With r²SCAN, we obtain for Ca on the Mg site in rhombohedral MgGd3O (space group R-3m, #166) (1 in 6) an average DOS within approximately ±0.4 eV of the Fermi level of 0.773 states/eV per atom, a spin polarisation near the Fermi level of -1.26 %, a M_tot per cell of 0.625 Bohr magnetons and a max. atomic spin moment ms of 7.263 Bohr magnetons.

Calculations on a neutral As interstitial in orthorhombic Ga8AsSb7 (space group Amm2, #38) (32-atom cell) with HSEsol yield a computed widest DOS gap near the Fermi level EF of 0.326 eV, a computed highest occupied to lowest unoccupied eigenvalue gap of 0.326 eV, a M_tot per cell of 1 Bohr magnetons and a max. atomic spin moment ms of 0.312 Bohr magnetons.

With GGA-PBEsol, we obtain for monoclinic Hf2Zr2VN5 (space group C2/m, #12) an average volume per atom of 11.1 Å³/atom.

With GGA-PBEsol, we obtain for Si on the Ni site in B2 nickel monoaluminide (1 in 16) a substitution energy E_sub of 2.03 eV.

Calculations on monoclinic LaBiO3 (space group P21/c, #14) with GGA-PBEsol (remark: doubtful) yield a hole conductivity effective mass (directional harmonic mean) of 2.235 m_0.

Calculations on a two-dimensional crystal of monoclinic TlAu3O6 (space group C2/m, #12) (1 layer) with r2SCAN+D3(BJ) yield an ionisation energy of 6.81 eV.

Calculations on tetragonal Mn3Co4Ga (space group I4/mmm, #139) with GGA-PBEsol yield a C13 of 182.6 GPa, a C33 of 311.0 GPa, a C44 of 157.4 GPa, a max. atomic spin moment ms of 2.851 Bohr magnetons, a Hill-averaged Poisson ratio of 0.287 and a speed of sound (longitudinal, polycrystalline) of 6.567 km/s.

Calculations on tetragonal SnGeC4Si2 (space group I-4, #82) with GGA-PBEsol yield a Debye temperature from elastic constants of 763.9 K.